First-principles data

DFT-r2SCAN predicts that interstitial Cu in Ta3Os (Pm-3n) has an interstitial copper binding energy of -3.62 eV, an excess volume of the cell with one added Cu atom over the pristine cell of 16.5 Å3 and a change in total magnetization of the cell upon insertion of one Cu atom of 0.00 Bohr magnetons.